First-principles data

| Compound | Theory | Result |
|---|---|---|
| LuPd(111)/MgPSe3(0001) interface | r2SCAN+rVV10 | shortest distance across 2.52 Å; interface dipole -1.71 eV |
| Pt(111)/Cu2ZnGeSe4(103) interface, coincidence cell 2 | r2SCAN+rVV10 | shortest distance across 2.30 Å; interface dipole 1.07 eV |
| tetragonal YSi2(101)/ZrGeO4(103) interface | r2SCAN+rVV10 | shortest distance across 1.68 Å; interface dipole -1.30 eV |
| P63mc InN(0001)B on R-3m GaGeTe(0001), fit 2 | r2SCAN+rVV10 | shortest distance across 2.10 Å |
| P21/m TaSe3(10-1) on P-3m1 CaZn2As2(0001) | r2SCAN+rVV10 | shortest distance across 2.64 Å; interface dipole 0.563 eV |
| Os(0001)/Cu2MgSiS4(010) interface | r2SCAN+rVV10 | shortest distance across 2.44 Å; interface dipole 0.968 eV |
| ScPt3(111)/GeSb2Te4(0001) interface | r2SCAN+rVV10 | shortest distance across 2.59 Å; interface dipole 0.540 eV |
| I41md NbP(001) on P63/mmc ScAl3C3(10-10) | r2SCAN+rVV10 | shortest distance across 2.29 Å; interface dipole 0.271 eV |
| Lu(0001)/CaMg2Sb2(0001) interface | r2SCAN+rVV10 | shortest distance across 3.01 Å; interface dipole 0.874 eV |
| Al(111)/AgGaTe2(110) interface, coincidence cell 2 | r2SCAN+rVV10 | shortest distance across 2.65 Å; interface dipole -0.306 eV |
| Al(100)/SiSe2(010) interface | r2SCAN+rVV10 | shortest distance across 3.32 Å; interface dipole 0.194 eV |
| P4/mmm FePt(101) on P21/c La2SiO5(010) | r2SCAN+rVV10 | shortest distance across 1.94 Å; interface dipole 1.52 eV |